Computed values

compound & space group & method & remark & net moment [μB per atom] \\
\hline
Ca9MnO8(AsO4)2 & R-3m & r2SCAN+U+rVV10 & the magnetic order is undecided & 0.11 \\
Pb2GeS4 & P21 & r2SCAN+rVV10 & - & 0.00 \\
(SF3)(BF4) & P-3 & HSE06+D3 & - & 0.00 \\
Tl2ZnSnTe4 & I-42m & r2SCAN+rVV10 & - & 0.00 \\
Li5BaYHgSb4 & P3m1 & r2SCANh & - & 0.00 \\
Fe2CoIr & P4/mmm & r²SCAN & - & 2.29 \\
PtSn3S8 & P-3m1 & optB88-vdW & - & 0.00 \\
SrPtH3 & C2/c & r2SCAN+rVV10 & - & 0.00 \\